First-principles data

formula  space group  system  method  remark  result
ordered Cd₀.₄Zn₀.₆S  R3m, no. 160  -2% isotropic strain within the (112̄0) plane  WC  -  hole conductivity effective mass (directional harmonic mean) 0.438 m_e; elastic strain energy 5.729 meV per atom; average in-plane stress (tensile positive) -2.031 GPa
Cs3BrI2  P4/mmm  +1% biaxial strain in the (001) plane  PBEsol  -  hole conductivity effective mass (directional harmonic mean) 1.065 m_e; elastic strain energy 0.738 meV per atom; average in-plane stress (tensile positive) 0.291 GPa
CrO3  Ama2  -0.8% biaxial strain in the (010) plane  PBE+D3(BJ)  doubtful  hole conductivity effective mass (directional harmonic mean) 2.536 m_e
ordered In₀.₅Al₀.₅Sb  P3m1, no. 156  biaxially strained by -1.5% in the (0001) plane, cell otherwise fixed  LDA  -  hole conductivity effective mass (directional harmonic mean) 0.093 m_e
La₂YScO₆  Amm2, no. 38  pressure: 5 GPa  PBEsol  doubtful  hole conductivity effective mass (directional harmonic mean) 1.193 m_e
Cu₂InScO₄  P3̄1m, no. 162  ε_[0001] = +3%, uniaxial  GLLB-SC  -  hole conductivity effective mass (directional harmonic mean) 2.560 m_e
ordered Ga₀.₆Al₀.₄P₀.₈As₀.₂  Cm, no. 8  under uniaxial strain of +3% in the [001] direction, other dimensions fixed  GLLB-SC  -  hole conductivity effective mass (directional harmonic mean) 0.291 m_e
Na₂BaMgPNO₈  P3, no. 143  ε_[112̄0] = +3.6%, uniaxial  PBE  doubtful  hole conductivity effective mass (directional harmonic mean) 3.739 m_e